Computed values

monoclinic HfV₂TiSi₈ (space group Cm), -0.5% biaxial strain in the (001) plane; PBEsol; DOS near EF (about ±0.4 eV): 0.456 states/eV per atom; elastic strain energy: 0.509 meV/atom; average in-plane stress (σxx + σyy)/2 (tensile > 0): -1.147 GPa
Si7C9 (space group Pmm2), at 1.5 GPa; LDA; DOS near EF (about ±0.4 eV): 0.062 states/eV per atom